Computed values

We ran r2SCAN+rVV10 on a substrate-free HfO2 film 6 cation layers thick, cut parallel to the (001) plane of the monoclinic P21/c crystal (surface peroxide formed by adding 2 O to each face of the 26 Å² cell) (remark: not checked against measurements) and found that its ECoN in cation layer 1 from the surface (mean of both sides) is 6.6, its ECoN in cation layer 2 from the surface (mean of both sides) is 6.5 and its ECoN in cation layer 3 from the surface (mean of both sides) is 6.6.